DFT results

1. cyclo[C(CH(CH$_{3}$)$_{2}$)CH(O)CHC(CH$_{3}$)CHCH](ads) → cyclo[C(CH(CH$_{3}$)$_{2}$)CH(O)CHC(CH$_{2}$)CHCH](ads) + H(ads) on Ru(0001): rev-vdW-DF2 breaking C-H bond distance at the TS 1.44 Å, magnitude of the imaginary frequency at the transition state in the rigid-slab approximation 846 cm-1, net charge on the adsorbate at the saddle point (Bader partitioning) -0.86 e, zero-point energy contribution to the forward activation barrier -0.12 eV